amorphous 10:1:1 indium-gallium-zinc oxide, pristine structure from quench run 7
functional: r2SCAN ΔSCF
remark: such values missed their lab check; a learned potential made the glass
change in the mean binding-energy difference O 1s less In 3d (relative to crystalline In2O3): -0.01 eV
change in the mean binding-energy difference O 1s less Ga 2p (relative to crystalline β-Ga2O3): -0.40 eV
change in the mean binding-energy difference O 1s less Zn 2p (relative to crystalline ZnO): -0.68 eV